crystal & system & functional & remark & S 2p3/2 core-level binding energy (CLBE, from the surface's pre-adsorption vacuum level, aligned to one measured peak) [eV] & S 2p3/2 binding energy shift relative to the substrate peak [eV] \\
\hline
zinc-blende ZnS(110), with one H2S for each top Zn, a third of them split into SH and H & surface S atom (bonded to H and Zn, and to Si of the adsorbate; 0.1 Å below the adsorbate-free surface's top heavy atom) beside the adsorbed product of the step S-H* + SiMe3(NMe2) → S-SiMe3* + HNMe2, adsorbed at an areal density of 0.82/nm² & PBEsol ΔSCF on r2SCAN+rVV10 geometries & its lab check passed, but had no case like this; the surface is metastable, as it has a lower form; the product may have lower forms & 167.96 & 1.48 \\